Simulation summary

formula & symmetry & system & method & remark & result \\
\hline
MgCd2S3 & P3m1 & - & PET-OMAD-S (machine-learned potential) & without LO-TO splitting & highest Γ-point phonon frequency 365 cm⁻¹ \\
calcium peroxide & C2/c & +3% uniaxial strain along [010] & DFT (r2SCAN) & - & mean atomic volume 12.5 A^3/atom \\
Hg3ZnSeTe3 & Pmm2 & - & rev-vdW-DF2 & - & theoretical bandgap 0.00 eV \\
ordered CdCuSi0.5Ge0.5 & P-6m2 & - & hybrid DFT (HSE06) & without LO-TO splitting & highest Γ-point phonon frequency 265 cm⁻¹ \\
CdHf3N4 & Pm-3m & - & PET-MAD-S 1.6 (machine-learned potential) & - & mean atomic volume 11.9 A^3/atom \\
Sn3Si2Ge & Imm2 & -0.5% biaxial strain in the (001) plane & DFT (r2SCAN) & - & lowest zone-center optical phonon frequency (negative if imaginary) 63.93 cm⁻¹ \\
ordered Mo1.5W1.5Pt & R32 & on the lattice of Ta3Mo3Pt2 & DFT (r2SCAN) & - & lowest zone-center optical phonon frequency (negative if imaginary) 75.42 cm⁻¹ \\
HfZrN2O & I4mm & - & MS0 & doubtful & harmonic average of the effective mass of holes over crystal directions 0.594 m_0 \\